First-principles data

| Compound | Space group | Case | Method | Remark | Result |
|---|---|---|---|---|---|
| tungstenite (tungsten disulfide) | P6_3/mmc | nearest-neighbor N_S–H_i pair, 2H polytype, lattice parameters from experiment, C3v defect in the 0 charge state | HSE06 | - | N–H bond length at the defect 1.014 Å |
| β-Si3N4(0001) surface with 6.0 NH2 and 6.0 NH groups per nm² | - | surface N atom (bonded to H and Si, and to Si of the adsorbate; donating an H bond to N; level with the adsorbate-free surface's top heavy atom) beside the adsorbed product of the step N-H* + SiI4 → N-SiI3* + HI, adsorption density 0.67 nm⁻² | r2SCAN+rVV10 | the product may have lower forms | r(N-H) 1.05 Å; r(N-Si) 1.75 Å; nitrogen–silicon bond distance to the adsorbate 1.67 Å; H···A contact length of the donated hydrogen bond (A = N) 1.78 Å |
| amorphous Si2N2O with 1.7 NH2, 3.4 OH and 3.4 NH per nm² | - | surface N atom (bonded to 2 H and Si, and to Zr of the adsorbate; level with the adsorbate-free surface's top heavy atom; one of 2 alike) beside intact adsorbed ZrCl4, coverage 0.85 per nm² | r2SCAN+rVV10 | one small patch, and a learned potential made the glass; the surface is metastable, as it has a lower form | r(N-H) 1.02 Å; r(N-Si) 1.76 Å; nitrogen–zirconium bond distance to the adsorbate 2.50 Å |
| hydroxylated monoclinic HfO2(-111) slab carrying 2.3 terminal OH groups, 2.3 bridging OH groups and 2.3 H2O molecules per square nanometer of surface | - | N atom (in C8H25N4Sn; bonded to H, 2 C and Sn) of reacted Sn(NMe2)4 (turned into C8H25N4Sn (with H from the slab, on Hf and O)), adsorption density 0.76 nm⁻² | r2SCAN+rVV10 | other products may be lower | r(N-H) 1.02 Å; r(N-C) 1.47 Å; r(N-Sn) 2.47 Å; perpendicular height above the outermost heavy atom of the adsorbate-free substrate 1.2 Å |